DFT results

* Sc2In3GaN6 [C2/m, no. 12]: r²SCAN theoretical density 6.958 g cm⁻³, average nearest-neighbor distance ⟨dNN⟩ 2.226 Å, unit cell dimension a 10.59 Å, lattice parameter b 3.223 Å, unit-cell parameter c 9.077 Å, β angle of the conventional unit cell 115.1 °
* Cs2TiF4Cl2 [C2/m], at 2 GPa: r²SCAN (remark: without LO-TO splitting) highest phonon wavenumber at q = 0 (without LO–TO splitting) 590 1/cm
* CuIn [P6/mmm]: PBEsol volume per atom 18.0 Å3/atom
* Sc2AlGaN4 [C2/m, no. 12]: PBEsol (remark: without LO-TO splitting) highest phonon wavenumber at q = 0 (without LO–TO splitting) 661 1/cm
* BaRaCaSO6 [F-43m, no. 216]: DD-RSH-CAM calculated Eg 6.48 eV
* TiAg2Au [I4/mmm, no. 139]: EAM (force field) (remark: without LO-TO splitting) highest phonon wavenumber at q = 0 (without LO–TO splitting) 219 1/cm
* Al5P4Sb [I-4m2, no. 119]: PBEsol (remark: doubtful) conduction-band effective mass 0.34 m_e
* Pd3Si2 [R-3m, no. 166]: PBEsol elastic constant C33 355.1 GPa, elastic constant C44 52.65 GPa, polycrystalline Poisson's ratio ν (Hill average) 0.367, longitudinal acoustic velocity (polycrystalline average) 5.184 km s⁻¹, shear sound speed (polycrystalline) 2.378 km s⁻¹, elastic Debye temperature θD 330.6 K
* tetra-auricupride (AuCu), +2% uniaxial strain along [110]: PBEsol (remark: without LO-TO splitting) highest phonon wavenumber at q = 0 (without LO–TO splitting) 203 1/cm
* ScInAlN3 [P3m1, no. 156]: MS-B86bl harmonic average of the effective mass of holes over crystal directions 0.676 m_e
* InGaAlBSb4 [I-4, no. 82]: PBEsol lowest zone-center optical phonon frequency (negative if imaginary) 55.49 1/cm
* Na2PbSe2 [P-3m1, no. 164]: r²SCAN harmonic average of the effective mass of holes over crystal directions 0.873 m_e
* LiVCoAl [F-43m], +2.4% biaxial strain in the (001) plane: PET-OMat-S (machine-learned potential) (remark: without LO-TO splitting) highest phonon wavenumber at q = 0 (without LO–TO splitting) 494 1/cm
* NbIr2Pt [P4/mmm, no. 123]: HISS DOS within ~0.4 eV of EF 0.389 states/eV per atom, largest normal-mode wavenumber at the simulation cell's Brillouin-zone center 210.3 1/cm, ΔE_mix vs. Pm-3m NbIr3 and Pm-3m NbPt3 19.31 meV atom⁻¹
* Ir7Cu [Fm-3m, no. 225]: PBEsol volume per atom 13.8 Å3/atom
* Nb4TeSe [Imma, no. 74]: optB88-vdW calculated Eg 0.00 eV